reduced-density amorphous InGaZnO4 (ρ = 5.24 g cm⁻³), O atom (bonded to 2 Ga and 1 Zn; 2.69 Å from the defect) at an O vacancy holding one H (charge -1; as H on metal; the missing O was bonded to 1 In, 2 Ga and 1 Zn; nearest metals Zn at 1.6 Å, In at 2.0 Å, Ga at 2.3 Å, In at 3.2 Å and Ga at 3.4 Å) | LAK on r²SCAN geometries (remark: such values missed their lab check; a learned potential made the glass; it may ionize in a larger cell; metals trap two of the electrons, and in HSE06 such forms are almost never as stable as charge +1) | quadrupole coupling C_Q of ¹⁷O: 4.37 MHz
amorphous InGaZnO_x (In/Ga/Zn molar ratio 3/1/2), O atom (neighbours In at 2.05 Å (which has 5 O), In at 2.08 Å (5 O), In at 2.20 Å (6 O); 2.98 Å from the defect) at an O vacancy (charge +2; the missing O was bonded to 1 In, 1 Ga and 2 Zn; nearest metals Zn at 2.0 Å, Zn at 2.3 Å, In at 2.6 Å, Ga at 2.6 Å and In at 3.3 Å) | LAK with a full core hole on r²SCAN geometries (remark: such values missed their lab check; a learned potential made the glass) | shift of the onset of the O K-edge absorption (relative to the same atom without the defect): -0.50 eV | shift of the centroid of the O K-edge absorption (relative to the same atom without the defect): 0.04 eV
rutile SnO2 (P4_2/mnm), S_{O} defect, charge 0, atom: Sn with 5 O at 1.94 to 2.12 Å and 1 S at 2.31 Å, 2.3 Å from the defect | HSE06 ΔSCF on r²SCAN geometries (remark: such values missed their lab check, which had only other elements) | core-level Sn 3d binding-energy shift (relative to the perfect crystal): -0.06 eV
vacuum-separated ZrO2 (001) slab containing 6 cation layers and constructed from the monoclinic structure (space group P21/c), F substituted for O at 2 F per O, 2 O replaced per 27 Å² on each face | r²SCAN+rVV10 (remark: not checked against measurements) | spacing between cation layers 1 and 2 (counted from the surface, mean of both faces): 2.620 Å | spacing between cation layers 2 and 3 (counted from the surface, mean of both faces): 2.592 Å | spacing between cation layers 3 and 4 (counted from the surface, mean of both faces): 2.600 Å
reaction Ta(N(CH3)2)2(NH3)* → Ta(HN(CH3)2)(N(CH3)2)(NH2)* on N-terminated ε-TaN(10-11) | optB88-vdW//rev-vdW-DF2 (remark: the same calculation in rev-vdW-DF2 missed its lab check) | activation barrier from the adsorbed reactant: 1.28 eV
organosilicate glass (SiCOH) with two methyl groups to three Si (modelled as Si27C18O45H54), one Ar atom, at one cell's lowest site, centred 2.79 Å from the nearest atom of the undisturbed glass, closest contact Ar to H 2.89 Å | r²SCAN on r²SCAN+rVV10 geometries (remark: not checked against measurements; the glass is a bond-switching model) | solution energy (from the free gas, negative if bound): -0.07 eV
gaseous Hf(EtCp), name: (ethylcyclopentadienyl)hafnium | PBE0-D3(BJ)//ωB97X-D3(BJ) (remark: not checked against measurements; a ground state's spin is unsure) | adiabatic ionization energy: 5.75 eV | adiabatic electron affinity: 0.48 eV | anion vertical detachment energy: 0.46 eV
antipolar orthorhombic (Pbca) HfO2 with La on 3.12% of the cation sites and Ta on 3.12% of the cation sites, stress-free, one quasi-random Hf30LaTaO64 cell | HSE06 on r²SCAN+rVV10 geometries (remark: not checked against measurements) | theoretical band gap (counting any defect levels): 5.32 eV